DFT results

LaIr6Ge6 [P6/mmm] by DFT (r2SCAN) => unscreened plasma energy of free electrons 4.69 eV, least unscreened plasma energy over polarisations 2.12 eV, lowest plasmon 18.02 eV, sunlight absorbed by an opaque piece 41 %, daylight through a 10 nm film 21 %, width of hyperbolic range 0.53 eV
Hf2PS [R3m] by DFT (r2SCAN) => unscreened plasma energy of free electrons 4.35 eV, least unscreened plasma energy over polarisations 4.04 eV, lowest plasmon 20.28 eV, plasmonic quality −ε1/ε2 at 633 nm 0.32, sunlight absorbed by an opaque piece 42 %, daylight through a 10 nm film 28 %
Sc2MgC [R-3m] by DFT (r2SCAN) => unscreened plasma energy of free electrons 2.15 eV, least unscreened plasma energy over polarisations 1.38 eV, lowest plasmon 12.20 eV, sunlight absorbed by an opaque piece 46 %, daylight through a 10 nm film 28 %, width of hyperbolic range 0.00 eV
hexagonal Ti4CuGaN2 [P-6m2] by DFT (r2SCAN) => unscreened plasma energy of free electrons 3.21 eV, least unscreened plasma energy over polarisations 2.48 eV, lowest plasmon 15.71 eV, sunlight absorbed by an opaque piece 44 %, daylight through a 10 nm film 24 %, width of hyperbolic range 0.00 eV
rhombohedral ScZrS2 [R3m] by DFT (r2SCAN) => unscreened plasma energy of free electrons 3.55 eV, least unscreened plasma energy over polarisations 3.18 eV, lowest plasmon 20.00 eV, plasmonic quality −ε1/ε2 at 633 nm 0.56, sunlight absorbed by an opaque piece 44 %, daylight through a 10 nm film 39 %
monoclinic Y6Bi3SbSe2 [C2/m] by r²SCAN+rVV10 => unscreened plasma energy of free electrons 3.73 eV, least unscreened plasma energy over polarisations 3.67 eV, lowest plasmon 1.00 eV, width of clear window above plasmon 0.00 eV, sunlight absorbed by an opaque piece 62 %, daylight through a 10 nm film 41 %
LaRu4P3 [P4/mmm] by DFT (r2SCAN) => unscreened plasma energy of free electrons 4.29 eV, least unscreened plasma energy over polarisations 3.78 eV, lowest plasmon 20.37 eV, sunlight absorbed by an opaque piece 44 %, daylight through a 10 nm film 29 %, width of hyperbolic range 0.00 eV
trigonal RhCu2 [P-3m1] by DFT (r2SCAN) => unscreened plasma energy of free electrons 6.32 eV, least unscreened plasma energy over polarisations 5.51 eV, lowest plasmon 9.92 eV, plasmonic quality −ε1/ε2 at 633 nm 0.76, sunlight absorbed by an opaque piece 27 %, daylight through a 10 nm film 22 %
La2IrAgC [P4/mmm] by DFT (r2SCAN) => unscreened plasma energy of free electrons 4.00 eV, least unscreened plasma energy over polarisations 3.72 eV, lowest plasmon 8.15 eV, plasmonic quality −ε1/ε2 at 633 nm 0.37, sunlight absorbed by an opaque piece 48 %, daylight through a 10 nm film 34 %
YPdGa [Pnma] by DFT (r2SCAN) => unscreened plasma energy of free electrons 3.79 eV, least unscreened plasma energy over polarisations 3.07 eV, lowest plasmon 13.25 eV, plasmonic quality −ε1/ε2 at 633 nm 0.49, sunlight absorbed by an opaque piece 40 %, daylight through a 10 nm film 37 %
tetragonal Y2Ir4GaSn3 [P-4m2] by DFT (r2SCAN) => unscreened plasma energy of free electrons 3.76 eV, least unscreened plasma energy over polarisations 2.88 eV, lowest plasmon 16.98 eV, sunlight absorbed by an opaque piece 44 %, daylight through a 10 nm film 28 %, width of hyperbolic range 0.00 eV
tetragonal Hf3Ru2 [P4/mmm] by DFT (r2SCAN) => unscreened plasma energy of free electrons 3.49 eV, least unscreened plasma energy over polarisations 2.48 eV, lowest plasmon 13.60 eV, sunlight absorbed by an opaque piece 45 %, daylight through a 10 nm film 21 %, width of hyperbolic range 0.00 eV
tetragonal PtCu2Zn [P4/mmm] by DFT (r2SCAN) => unscreened plasma energy of free electrons 6.47 eV, least unscreened plasma energy over polarisations 4.89 eV, plasmonic quality −ε1/ε2 at 633 nm 0.66, sunlight absorbed by an opaque piece 32 %, daylight through a 10 nm film 25 %, width of hyperbolic range 0.00 eV
monoclinic Sc3RuSi3 [C2/m] by DFT (r2SCAN) => unscreened plasma energy of free electrons 2.40 eV, least unscreened plasma energy over polarisations 2.20 eV, lowest plasmon 17.09 eV, sunlight absorbed by an opaque piece 50 %, daylight through a 10 nm film 29 %, width of hyperbolic range 0.00 eV
Zr2NiZn [P4/mmm] by DFT (r2SCAN) => unscreened plasma energy of free electrons 3.09 eV, least unscreened plasma energy over polarisations 2.22 eV, lowest plasmon 14.77 eV, sunlight absorbed by an opaque piece 44 %, daylight through a 10 nm film 26 %, width of hyperbolic range 0.00 eV
tetragonal Ba2NiBiN [P4/mmm] by r²SCAN+rVV10 => unscreened plasma energy of free electrons 3.95 eV, least unscreened plasma energy over polarisations 0.82 eV, lowest plasmon 9.36 eV, interband onset 0.99 eV, sunlight absorbed by an opaque piece 55 %, daylight through a 10 nm film 49 %
hexagonal PrRh3B2 [P6/mmm] by DFT (r2SCAN) => unscreened plasma energy of free electrons 4.93 eV, least unscreened plasma energy over polarisations 3.23 eV, lowest plasmon 12.65 eV, plasmonic quality −ε1/ε2 at 633 nm 0.21, sunlight absorbed by an opaque piece 41 %, daylight through a 10 nm film 30 %
InSn2Bi [R3m] by r²SCAN+rVV10 => unscreened plasma energy of free electrons 7.10 eV, least unscreened plasma energy over polarisations 5.73 eV, lowest plasmon 12.43 eV, plasmonic quality −ε1/ε2 at 633 nm 1.0, sunlight absorbed by an opaque piece 21 %, daylight through a 10 nm film 19 %
TaPtSi [Pnma] by DFT (r2SCAN) => unscreened plasma energy of free electrons 3.02 eV, least unscreened plasma energy over polarisations 2.90 eV, lowest plasmon 21.89 eV, sunlight absorbed by an opaque piece 49 %, daylight through a 10 nm film 25 %, width of hyperbolic range 0.00 eV
tetragonal SmNi2Si2 [I4/mmm] by DFT (r2SCAN) => unscreened plasma energy of free electrons 5.02 eV, least unscreened plasma energy over polarisations 4.57 eV, lowest plasmon 16.61 eV, plasmonic quality −ε1/ε2 at 633 nm 0.10, sunlight absorbed by an opaque piece 44 %, daylight through a 10 nm film 45 %
rhombohedral Pd4Cu2Ag [R-3m] by DFT (r2SCAN) => unscreened plasma energy of free electrons 6.09 eV, least unscreened plasma energy over polarisations 5.03 eV, plasmonic quality −ε1/ε2 at 633 nm 0.49, sunlight absorbed by an opaque piece 33 %, daylight through a 10 nm film 26 %, width of hyperbolic range 0.00 eV
orthorhombic TiAl (titanium aluminide) [Pmma] by DFT (r2SCAN) => unscreened plasma energy of free electrons 3.09 eV, least unscreened plasma energy over polarisations 2.55 eV, lowest plasmon 16.24 eV, sunlight absorbed by an opaque piece 45 %, daylight through a 10 nm film 22 %, width of hyperbolic range 0.00 eV
cubic Eu3S4 (europium(II,III) sulfide) [I-43d] by DFT (r2SCAN) => unscreened plasma energy of free electrons 1.05 eV, lowest plasmon 16.48 eV, sunlight absorbed by an opaque piece 78 %, daylight through a 10 nm film 89 %, mean interband ε2 from 800 to 2500 nm 5.8
cubic TiNbMn2 [Fm-3m] by DFT (r2SCAN) => unscreened plasma energy of free electrons 5.49 eV, lowest plasmon 10.61 eV, sunlight absorbed by an opaque piece 42 %, daylight through a 10 nm film 12 %, mean interband ε2 from 800 to 2500 nm 21
tetragonal ordered Mg0.8Zn0.2Pt [P4/mmm] by DFT (r2SCAN) => unscreened plasma energy of free electrons 6.76 eV, lowest plasmon 15.39 eV, plasmonic quality −ε1/ε2 at 633 nm 0.57, sunlight absorbed by an opaque piece 32 %, daylight through a 10 nm film 28 %, width of hyperbolic range 0.00 eV
Au2InSnBi [C2/m] by r²SCAN+rVV10 => unscreened plasma energy of free electrons 5.45 eV, least unscreened plasma energy over polarisations 4.56 eV, lowest plasmon 10.91 eV, plasmonic quality −ε1/ε2 at 633 nm 0.69, sunlight absorbed by an opaque piece 27 %, daylight through a 10 nm film 17 %
tetragonal ZrZn11 [I41/amd] by DFT (r2SCAN) => unscreened plasma energy of free electrons 3.59 eV, least unscreened plasma energy over polarisations 3.39 eV, lowest plasmon 13.02 eV, sunlight absorbed by an opaque piece 37 %, daylight through a 10 nm film 10 %, width of hyperbolic range 0.00 eV
hexagonal Sc3Pd2PtGa3 [P-62m] by DFT (r2SCAN) => unscreened plasma energy of free electrons 3.72 eV, least unscreened plasma energy over polarisations 3.15 eV, lowest plasmon 12.33 eV, sunlight absorbed by an opaque piece 45 %, daylight through a 10 nm film 20 %, width of hyperbolic range 0.00 eV
rhombohedral YRh4CuSn2 [R-3m] by DFT (r2SCAN) => unscreened plasma energy of free electrons 3.68 eV, least unscreened plasma energy over polarisations 2.55 eV, lowest plasmon 13.91 eV, sunlight absorbed by an opaque piece 48 %, daylight through a 10 nm film 24 %, width of hyperbolic range 0.00 eV
CoNi2Cu2 [P-3m1] by DFT (r2SCAN) => unscreened plasma energy of free electrons 7.02 eV, least unscreened plasma energy over polarisations 6.27 eV, plasmonic quality −ε1/ε2 at 633 nm 0.68, sunlight absorbed by an opaque piece 27 %, daylight through a 10 nm film 24 %, width of hyperbolic range 0.00 eV
ScZr2Si2 [P4/mbm] by DFT (r2SCAN) => unscreened plasma energy of free electrons 2.54 eV, least unscreened plasma energy over polarisations 2.44 eV, lowest plasmon 16.90 eV, sunlight absorbed by an opaque piece 48 %, daylight through a 10 nm film 24 %, width of hyperbolic range 0.00 eV
tetragonal Ba3Ir4Ge16 [I4/mmm] by DFT (r2SCAN) => unscreened plasma energy of free electrons 2.80 eV, least unscreened plasma energy over polarisations 2.47 eV, sunlight absorbed by an opaque piece 44 %, daylight through a 10 nm film 24 %, mean interband ε2 from 800 to 2500 nm 37